Calculated properties

the gas-phase dissociative electron attachment e⁻ + Sb(tBu)Cl2 → Sb(tBu)Cl + Cl⁻
functional: PBE0-D3(BJ)//ωB97X-D3(BJ)
remark: not checked against measurements
thermochemical onset at 0 K: -0.03 eV

gas-phase dissociative electron attachment e⁻ + VH(OEt)3 → V(OEt)3⁻ + H
functional: ωB97M-V//ωB97X-D3(BJ)
remark: not checked against measurements
thermochemical onset at 0 K: 1.26 eV

gas-phase dissociative ionization e⁻ + MoOCl(NMe2) → MoOCl + NMe2⁺ (rearranged) + 2 e⁻
functional: ωB97M-V//ωB97X-D3(BJ)
remark: not checked against measurements; a ground state's spin is unsure
thermochemical onset at 0 K: 9.06 eV

gas-phase dissociative ionization e⁻ + Pt(MeCp)Me2(NH2) → Pt(MeCp)Me(NH2)⁺ + CH3 + 2 e⁻
functional: ωB97M-V//ωB97X-D3(BJ)
remark: not checked against measurements
thermochemical onset at 0 K: 8.18 eV

the gas-phase dissociative ionization e⁻ + Hf(vinyl)4 → Hf(vinyl)3 + C2H3⁺ + 2 e⁻
functional: CCSD(T)//ωB97X-D3(BJ)
remark: not checked against measurements
thermochemical onset at 0 K: 12.33 eV

gas-phase ion-pair formation e⁻ + La(NH2)(NEtMe)2 → La(NEtMe)2⁺ (rearranged) + NH2⁻ + e⁻
functional: r2SCAN-D4//ωB97X-D3(BJ)
remark: not checked against measurements
thermochemical onset at 0 K: 7.74 eV

gas-phase ion-pair formation e⁻ + GaMe2(NC4H8) → GaMe2⁻ + NC4H8⁺ (rearranged) + e⁻, ligand: pyrrolidino
functional: CCSD(T)//ωB97X-D3(BJ)
remark: not checked against measurements
thermochemical onset at 0 K: 7.71 eV

gas-phase dissociative electron attachment e⁻ + Si(OMe)3(acac) → Si(OMe)3⁻ + acac, acac: acetylacetonato
functional: PBE0-D3(BJ)//ωB97X-D3(BJ)
remark: not checked against measurements
thermochemical onset at 0 K: 2.91 eV

gas-phase dissociative electron attachment e⁻ + YCl2(NEtMe) → YCl2 + NEtMe⁻
functional: CCSD(T)//ωB97X-D3(BJ)
remark: not checked against measurements
thermochemical onset at 0 K: 3.26 eV

gas-phase ion-pair formation e⁻ + AcOtBu → CH3C(O)OC(CH3)2⁺ + CH3⁻ + e⁻, parent molecule: tert-butyl acetate
functional: CCSD(T)//ωB97X-D3(BJ)
remark: not checked against measurements
thermochemical onset at 0 K: 10.02 eV

gas-phase dissociative ionization e⁻ + Cu(NMe2) → Cu + NMe2⁺ (rearranged) + 2 e⁻
functional: PBE0-D3(BJ)//ωB97X-D3(BJ)
remark: not checked against measurements
thermochemical onset at 0 K: 7.58 eV

gas-phase dissociative ionization e⁻ + La(SiMe3)Cl2 → La(SiMe3)Cl + Cl⁺ + 2 e⁻
functional: r2SCAN-D4//ωB97X-D3(BJ)
remark: not checked against measurements
thermochemical onset at 0 K: 18.47 eV

gas-phase dissociative ionization e⁻ + CrO2(OH)(OiPr) → CrO2(OiPr)⁺ (rearranged) + OH + 2 e⁻
functional: B2GP-PLYP-D3(BJ)//ωB97X-D3(BJ)
remark: not checked against measurements
thermochemical onset at 0 K: 11.77 eV

the gas-phase dissociative electron attachment e⁻ + Sc(NH2)(OiPr)2 → Sc(OiPr)2⁻ + NH2
functional: ωB97M-V//ωB97X-D3(BJ)
remark: not checked against measurements
thermochemical onset at 0 K: 3.56 eV

gas-phase dissociative electron attachment e⁻ + Cu(acac)(NMe3) → Cu(acac)⁻ + NMe3, acac: acetylacetonato
functional: r2SCAN-D4//ωB97X-D3(BJ)
remark: not checked against measurements
thermochemical onset at 0 K: 0.93 eV

the gas-phase ion-pair formation e⁻ + Mg(SiMe3)Cl → Mg(SiMe3)⁺ + Cl⁻ + e⁻
functional: B2GP-PLYP-D3(BJ)//ωB97X-D3(BJ)
remark: not checked against measurements
thermochemical onset at 0 K: 7.03 eV

gas-phase dissociative ionization e⁻ + IrCp(NCMe) → IrCp + MeCN⁺ + 2 e⁻, NCMe: acetonitrile
functional: r2SCAN-D4//ωB97X-D3(BJ)
remark: not checked against measurements
thermochemical onset at 0 K: 14.87 eV

gas-phase ion-pair formation e⁻ + BMe2(CH2Ph) → BMe2⁺ + CH2Ph⁻ + e⁻
functional: B2GP-PLYP-D3(BJ)//ωB97X-D3(BJ)
remark: not checked against measurements
thermochemical onset at 0 K: 8.99 eV

gas-phase dissociative electron attachment e⁻ + Se(NH2)(NHtBu) → Se(NH2) + NHtBu⁻
functional: r2SCAN-D4//ωB97X-D3(BJ)
remark: not checked against measurements
thermochemical onset at 0 K: 1.35 eV

the gas-phase dissociative electron attachment e⁻ + Pt(CO)2(py) → Pt(CO)(py)⁻ + CO, py: pyridine
functional: PBE0-D3(BJ)//ωB97X-D3(BJ)
remark: not checked against measurements
thermochemical onset at 0 K: -0.09 eV

gas-phase ion-pair formation e⁻ + MnCp(CO)(NH3) → MnCp(NH3)⁻ (as loosely held pieces) + CO⁺ + e⁻
functional: ωB97M-V//ωB97X-D3(BJ)
remark: not checked against measurements; a ground state's spin is unsure
thermochemical onset at 0 K: 14.46 eV

the gas-phase dissociative ionization e⁻ + Hf(NMe2)2(OMe) → Hf(NMe2)(OMe) + NMe2⁺ (rearranged) + 2 e⁻
functional: ωB97M-V//ωB97X-D3(BJ)
remark: not checked against measurements
thermochemical onset at 0 K: 9.38 eV

gas-phase dissociative ionization e⁻ + AlMe3(PMe3) → AlMe2(PMe3) + CH3⁺ + 2 e⁻
functional: CCSD(T)//ωB97X-D3(BJ)
remark: not checked against measurements
thermochemical onset at 0 K: 13.36 eV

gas-phase dissociative electron attachment e⁻ + TiCl3(hmds) → TiCl2(hmds)⁻ + Cl, hmds: bis(trimethylsilyl)amido
functional: ωB97M-V//ωB97X-D3(BJ)
remark: not checked against measurements; far from the other functionals
thermochemical onset at 0 K: 2.19 eV

dissociative electron ionisation of isolated MoCl<sub>4</sub>(OH) (products: MoCl<sub>4</sub>, OH⁺, 2 e⁻)
functional: CCSD(T)//ωB97X-D3(BJ)
remark: not checked against measurements; some of this molecule's thresholds have a large triples correction
thermochemical onset at 0 K: 15.49 eV

the gas-phase dissociative electron attachment e⁻ + Mn(O2CH)2 → Mn(O2CH)⁻ + O2CH
functional: CCSD(T)//ωB97X-D3(BJ)
remark: not checked against measurements
thermochemical onset at 0 K: 4.22 eV

the gas-phase dissociative ionization e⁻ + MoO2(NH2)(iPr-amd) → MoO2(NH2) + iPr-amd⁺ (rearranged) + 2 e⁻, iPr-amd: N,N'-diisopropylacetamidinato
functional: B2GP-PLYP-D3(BJ)//ωB97X-D3(BJ)
remark: not checked against measurements
thermochemical onset at 0 K: 9.57 eV

gas-phase dissociative electron attachment e⁻ + Ti(NMe2)3(OSiH3) → Ti(NMe2)2(OSiH3)⁻ + NMe2
functional: PBE0-D3(BJ)//ωB97X-D3(BJ)
remark: not checked against measurements; a ground state's spin is unsure
thermochemical onset at 0 K: 2.95 eV

gas-phase dissociative ionization e⁻ + SeMe(NEt2) → SeMe + NEt2⁺ (rearranged) + 2 e⁻
functional: CCSD(T)//ωB97X-D3(BJ)
remark: not checked against measurements
thermochemical onset at 0 K: 7.18 eV

gas-phase dissociative ionization e⁻ + CrO2(OiPr)2 → CrO2(OiPr)⁺ (rearranged) + OiPr + 2 e⁻
functional: PBE0-D3(BJ)//ωB97X-D3(BJ)
remark: not checked against measurements
thermochemical onset at 0 K: 11.27 eV

the gas-phase ion-pair formation e⁻ + SnCl3(SMe) → SnCl3⁻ + SMe⁺ (rearranged) + e⁻
functional: r2SCAN-D4//ωB97X-D3(BJ)
remark: not checked against measurements
thermochemical onset at 0 K: 6.58 eV

the gas-phase ion-pair formation e⁻ + GaMe2(SiMe3) → GaMe(SiMe3)⁺ + CH3⁻ + e⁻
functional: CCSD(T)//ωB97X-D3(BJ)
remark: not checked against measurements
thermochemical onset at 0 K: 8.60 eV